## SrAs2O6 [P63/mcm]
r2SCAN results
mean phonon frequency (Sr): 140 cm-1
mean phonon frequency (As): 320 cm-1
mean phonon frequency (O): 506 cm-1

## RbNa2BO3 [Pmmn, #59]
HSE06 results
electronic permittivity: 2.44
refractive index: 1.56
birefringence: 0.047
reflectance below the gap: 0.048
electronic polarisability: 7.37 Å³ per formula unit

## Ba2SnTe3 (barium tin telluride) [C2/c, #15]
r2SCAN+SOC results
undoped carriers of each sign (900 K): 3.3e+15 per cm³

## BaNiC2 (barium nickel carbide) [Amm2, #38]
HSE06 results
electronic permittivity: 9.03
refractive index: 3.01
birefringence: 0.704
reflectance below the gap: 0.251
electronic polarisability: 10.9 Å³ per formula unit

## SrMn(SeO4)2 [R-3, #148]
r2SCAN+U results
rms displacement at 298 K (O, c): 0.127 Å
rms displacement at 298 K (O, perpendicular to c): 0.116 Å

## double perovskite La2MgPtO6, negative charge carriers (e⁻)
r2SCAN+SOC results
highest power factor over relaxation time (300 K): 15 ×10¹⁰ W/(m K² s)
highest power factor over relaxation time (600 K): 28 ×10¹⁰ W/(m K² s)
highest power factor over relaxation time (900 K): 32 ×10¹⁰ W/(m K² s)

## ramsdellite manganese dioxide, temperature: 300 K
r2SCAN+U results
lattice thermal conductivity: 66 W/(m K)
isotopically pure lattice thermal conductivity: 66 W/(m K)
lattice thermal conductivity in 100 nm grains: 32 W/(m K)
lattice thermal diffusivity: 23 mm²/s
isochoric heat capacity: 2.84 MJ/(m³ K)
heat capacity weighted anharmonic linewidth percent of frequency: 0.42
lab value: MnO2 (phase not stated): thermal conductivity 7.234 W/(m K) (298 K)

## EuPS3 [P21/c], at 600 K
r2SCAN results
median free path (heat carriers): 25 nm
median speed (heat carriers): 2.1 km/s
median lifetime (heat carriers): 11 ps

## CaCuO2 (calcium copper oxide) [Cmmm, #65]
r2SCAN results
remark: has imaginary modes
most imaginary phonon frequency: -53 cm-1

## Cu2WO5 (copper tungsten oxide) [C2/m, #12]
r2SCAN results
isochoric specific heat at 298 K: 0.392 J/(g K)

## ferric selenite [P6_3/m, #176], temperature: 300 K
r2SCAN+U results
lattice thermal conductivity within one 100 nm grain (a): 1.2 W/(m K)
lattice thermal conductivity within one 100 nm grain (b): 1.2 W/(m K)
lattice thermal conductivity within one 100 nm grain (c): 4.3 W/(m K)

## GdCuS2 (gadolinium copper sulfide) [P2_1/c, #14]
r2SCAN results
rms displacement along one axis at 298 K (Gd): 0.083 Å
rms displacement along one axis at 298 K (Cu): 0.117 Å
rms displacement along one axis at 298 K (S): 0.084 Å

## Ag2CoCr2S6 [C2/m], at 600 K
r2SCAN results
frequency below which heat is carried (50%): 82 cm-1
frequency below which heat is carried (90%): 169 cm-1

## barium magnesium pyrophosphate [P2_1/c, #14]
r2SCAN results
strongest infrared line: 1153 cm-1
strongest infrared line's intensity: 768 km/mol
total infrared intensity: 6923 km/mol
highest polar longitudinal frequency: 1226 cm-1

## ordered ZnSiSb0.5As1.5 [C2, #5], negative charge carriers (e⁻)
r2SCAN+SOC results
highest power factor over relaxation time (300 K): 14 ×10¹⁰ W/(m K² s)
highest power factor over relaxation time (600 K): 52 ×10¹⁰ W/(m K² s)
highest power factor over relaxation time (900 K): 95 ×10¹⁰ W/(m K² s)

## CaRhF6 (calcium rhodium fluoride) [P312, #149]
r2SCAN results
isochoric specific heat at 298 K: 0.651 J/(g K)